DFT results

With TASK, we obtain for germanium substituting for gallium near the interface of amorphous SiO₂ on amorphous InGaZnO₄, model 2 (4.1 Å into the amorphous InGaZnO4 from interface 1) (remark: one site in one model; shallow levels aren't counted) a stable defect charge from VBM to CBM of amorphous InGaZnO₄ of 1 e. Calculations on an O vacancy with added Cl near the interface of amorphous Al2O3 on amorphous InGaZnO4 (0.2 Å into the amorphous InGaZnO4 from interface 1) with HISS (remark: one site in one model; shallow levels aren't counted) yield a stable defect charge from VBM to CBM of amorphous InGaZnO₄ of 1 e. Calculations on O vacancy near the amorphous HfO₂/amorphous InGaZnO₄ interface (6.4 Å into the amorphous InGaZnO4 from interface 1, at a site bonded to 1 Ga + 2 In + 1 Zn) with r²SCAN (remark: one site in one model; shallow levels aren't counted; the defect moves or rebonds away from this site; a lower structure may be missing) yield a stable defect charge from VBM to CBM of amorphous InGaZnO₄ of 2 e.